Calculated properties

Ga-Zn-O in the amorphous phase (Ga:Zn at. ratio 1:1), Zn atom (neighbours O at 1.92, 1.98, 2.05 and 2.17 Å; nearest metal Ga at 2.82 Å; 2.34 Å from the defect) at an O vacancy with one H 2.5 Å away (charge 0; as H on metal; the missing O was bonded to 1 Ga and 2 Zn; the metals nearest to the vacant site are Ga at 1.6 Å, Zn at 1.7 Å, Zn at 2.3 Å, Ga at 3.2 Å and Ga at 3.4 Å) by HSE06 on r2SCAN geometries (remark: a learned potential made the glass; this form is never the stable one in HSE06) → s-projected atomic spin population (PAW sphere) -0.001 electrons, p-projected spin density integrated over the atomic PAW sphere 0.001 electrons, d-projected spin population within the atomic PAW sphere 0.003 electrons
In-Zn-O in the amorphous phase (In:Zn at. ratio 1:1), Zn atom (neighbours O at 1.86, 1.94 and 1.95 Å; nearest metal In at 2.90 Å; 2.14 Å from the defect) at an O vacancy with one H 2.7 Å away (charge 0; as H on metal; the missing O was bonded to 2 In and 1 Zn; the metals nearest to the vacant site are In at 1.7 Å, Zn at 2.1 Å, In at 2.2 Å, In at 3.1 Å and Zn at 3.7 Å) by LAK on r2SCAN geometries (remark: a learned potential made the glass; this form is never the stable one in HSE06) → s-projected atomic spin population (PAW sphere) 0.002 electrons, p-projected spin density integrated over the atomic PAW sphere 0.013 electrons, d-projected spin population within the atomic PAW sphere 0.018 electrons
In-Zn-O in the amorphous phase (In:Zn at. ratio 2:1), O atom (neighbours In at 2.12 Å (which has 6 O), In at 2.14 Å (3 O), Zn at 2.15 Å (4 O), In at 2.20 Å (5 O); 2.47 Å from the defect) at an O vacancy with one H 3.6 Å away (charge 0; as H on metal; the missing O was bonded to 3 In; the metals nearest to the vacant site are In at 2.0 Å, In at 2.0 Å, In at 2.7 Å, In at 3.4 Å and In at 3.5 Å) by r2SCAN meta-GGA (remark: a learned potential made the glass; it may ionize in a larger cell; this form is never the stable one in HSE06) → s-projected atomic spin population (PAW sphere) 0.003 electrons, p-projected spin density integrated over the atomic PAW sphere 0.036 electrons
non-crystalline In–Ga–Zn oxide with [In]:[Ga]:[Zn] = 4:2:3, Ga atom (neighbours O at 1.85, 1.94, 1.98 and 2.09 Å; H at 1.69 Å; nearest metal Zn at 2.82 Å; 1.69 Å from the defect) at an O vacancy holding one H (charge 0; as H on metal; the missing O was bonded to 2 In and 1 Zn; nearest metals Zn at 1.9 Å, In at 1.9 Å, In at 2.9 Å, In at 2.9 Å and Ga at 3.2 Å) by r2SCAN meta-GGA (remark: a learned potential made the glass; this form is never the stable one in HSE06) → s-projected atomic spin population (PAW sphere) 0.014 electrons, p-projected spin density integrated over the atomic PAW sphere 0.020 electrons, d-projected spin population within the atomic PAW sphere 0.007 electrons
a-Ga2O3, Ga atom (neighbours O at 1.85, 1.85 and 1.89 Å; nearest metal Ga at 2.82 Å; 1.41 Å from the defect) with the most spin in its sphere at an O vacancy with one H 2.9 Å away (charge 0; as H on metal; the missing O was bonded to 3 Ga; the metals nearest to the vacant site are Ga at 1.4 Å, Ga at 1.8 Å, Ga at 2.6 Å, Ga at 3.4 Å and Ga at 3.5 Å) by r2SCAN meta-GGA (remark: a learned potential made the glass; this form is never the stable one in HSE06) → s-projected atomic spin population (PAW sphere) 0.112 electrons, p-projected spin density integrated over the atomic PAW sphere 0.108 electrons, d-projected spin population within the atomic PAW sphere 0.008 electrons
In-Zn-O in the amorphous phase (In:Zn at. ratio 1:2), In atom (neighbours O at 2.07, 2.15, 2.17, 2.17 and 2.24 Å; nearest metal Zn at 2.85 Å; 4.38 Å from the defect) at an O vacancy with one H 2.0 Å away (charge 0; as H on metal; the missing O was bonded to 2 In and 2 Zn; the metals nearest to the vacant site are Zn at 1.9 Å, In at 2.0 Å, In at 2.2 Å, Zn at 3.0 Å and Zn at 3.3 Å) by LAK on r2SCAN geometries (remark: a learned potential made the glass; it may ionize in a larger cell; this form is never the stable one in HSE06) → s-projected atomic spin population (PAW sphere) 0.001 electrons, p-projected spin density integrated over the atomic PAW sphere 0.000 electrons, d-projected spin population within the atomic PAW sphere 0.000 electrons
non-crystalline In–Ga–Zn oxide with [In]:[Ga]:[Zn] = 5:1:6, In atom (neighbours O at 2.09, 2.15, 2.21, 2.22, 2.24 and 2.63 Å; nearest metal Zn at 3.13 Å; 5.18 Å from the defect) at an O vacancy holding one H (charge 0; as H on metal; the missing O was bonded to 1 In, 1 Ga and 2 Zn; nearest metals Ga at 1.6 Å, In at 2.0 Å, Zn at 2.6 Å, Zn at 2.7 Å and Zn at 2.7 Å) by LAK on r2SCAN geometries (remark: a learned potential made the glass; it may ionize in a larger cell; this form is never the stable one in HSE06) → s-projected atomic spin population (PAW sphere) 0.005 electrons, p-projected spin density integrated over the atomic PAW sphere 0.002 electrons, d-projected spin population within the atomic PAW sphere 0.001 electrons
reduced-density amorphous InGaZnO4 (ρ = 5.24 g cm⁻³), O atom (neighbours Ga at 1.84 Å (which has 4 O), Zn at 1.94 Å (4 O), In at 2.05 Å (3 O); 3.66 Å from the defect) at an O vacancy holding one H (charge 0; as H on metal; the missing O was bonded to 2 In and 2 Zn; nearest metals Zn at 1.8 Å, Zn at 2.0 Å, Ga at 3.3 Å, In at 3.3 Å and In at 3.4 Å) by r2SCAN meta-GGA (remark: a learned potential made the glass; it may ionize in a larger cell; this form is never the stable one in HSE06) → s-projected atomic spin population (PAW sphere) 0.009 electrons, p-projected spin density integrated over the atomic PAW sphere 0.081 electrons